Computed values

[GGA-PBEsol] trigonal Mo1 N2 W1 (P-3m1), +1.8% shear strain between [0001] and [11-20]: mean distance to the nearest neighbour = 2.150 Å, shortest distance from N to its first shell of neighbours = 2.148 Å, longest distance from N to its first shell of neighbours = 2.190 Å
[r²SCAN] VReTe4, sheet: mean distance to the nearest neighbour = 2.681 Å, height between the outermost atoms = 3.517 Å, lattice constant a = 3.533 Å, lattice constant b = 6.153 Å, mean distance from the Te site to its 3 nearest neighbours = 2.687 Å
[GGA-PBEsol] Co2P (Fm-3m), +2.25% biaxial strain in the (001) plane, other dimensions held: mean distance to the nearest neighbour = 2.240 Å, shortest distance from P to its first shell of neighbours = 2.240 Å, longest distance from P to its first shell of neighbours = 2.240 Å
[GGA-PBE] 8H-carborundum, +1.6% biaxial strain in the (0001) plane, other dimensions held: mean distance to the nearest neighbour = 1.909 Å, shortest distance from Si to its first shell of neighbours = 1.907 Å, longest distance from Si to its first shell of neighbours = 1.924 Å
[GGA-PBEsol] In6P5As (Cm), +2% uniaxial strain along [001], other dimensions held: mean distance to the nearest neighbour = 2.561 Å, shortest distance from As to its first shell of neighbours = 2.620 Å, longest distance from As to its first shell of neighbours = 2.639 Å
[GGA-PBEsol] tetragonal Cu4 Li1 P1 Sb2 (P4/mmm), on the lattice of LiCu4PAs2: mean distance to the nearest neighbour = 2.305 Å, mean distance from the Sb site to its 5 nearest neighbours = 2.497 Å
[GGA-PBEsol] tetragonal Ag1 Ga1 Se1 Te1 (P4mm), on the lattice of InGaSeTe: mean distance to the nearest neighbour = 2.883 Å, mean distance from the Ag site to its 13 nearest neighbours = 3.236 Å
[GGA-PBE] Hf2 Se6 V1, 2D sheet, -0.5% biaxial strain in its plane: mean distance to the nearest neighbour = 2.601 Å, height between the outermost atoms = 3.241 Å, shortest distance from V to its first shell of neighbours = 2.556 Å, longest distance from V to its first shell of neighbours = 2.564 Å
[PBE+D3(BJ)] W3MoS3Se5 (P3m1), -3.6% biaxial strain in the (0001) plane, other dimensions held: mean distance to the nearest neighbour = 2.449 Å, shortest distance from S to its first shell of neighbours = 2.391 Å, longest distance from S to its first shell of neighbours = 2.392 Å
[GGA-PBEsol] Bi3 Ge2 Sb1 Te8, 2D sheet, +1.5% biaxial strain in its plane: mean distance to the nearest neighbour = 2.997 Å, height between the outermost atoms = 10.76 Å, shortest distance from Bi to its first shell of neighbours = 3.038 Å, longest distance from Bi to its first shell of neighbours = 3.251 Å
[r²SCAN] In5AlAs6 (Cm), on the lattice of In5AlSb6: mean distance to the nearest neighbour = 2.767 Å, mean distance from the As site to its 4 nearest neighbours = 2.812 Å
[GGA-PBE] tetragonal Ge2 Si1 Sn1 (I-42d), +2% uniaxial strain along [001], other dimensions held: mean distance to the nearest neighbour = 2.517 Å, shortest distance from Ge to its first shell of neighbours = 2.460 Å, longest distance from Ge to its first shell of neighbours = 2.685 Å
[GGA-PBE] orthorhombic Nb1 O8 Ti3 (C222), +4.5% shear strain between [100] and [010]: mean distance to the nearest neighbour = 1.962 Å, shortest distance from Ti to its first shell of neighbours = 1.937 Å, longest distance from Ti to its first shell of neighbours = 2.022 Å
[GGA-PBE] tetragonal Ba2 Nb1 O6 Zr1 (P4/mmm), +2.25% shear strain between [110] and [001]: mean distance to the nearest neighbour = 2.243 Å, shortest distance from O to its first shell of neighbours = 2.044 Å, longest distance from O to its first shell of neighbours = 2.146 Å
[GGA-PBEsol] trigonal Al1 C1 Ga1 O1 (P3m1), +3.6% uniaxial strain along [0001], other dimensions held: mean distance to the nearest neighbour = 1.947 Å, shortest distance from C to its first shell of neighbours = 1.932 Å, longest distance from C to its first shell of neighbours = 1.950 Å
[GGA-PBE] tetragonal Au1 Cu1 In8 Mn2 (P422), +2% uniaxial strain along [110], other dimensions held: mean distance to the nearest neighbour = 2.838 Å, shortest distance from Mn to its first shell of neighbours = 2.796 Å, longest distance from Mn to its first shell of neighbours = 2.964 Å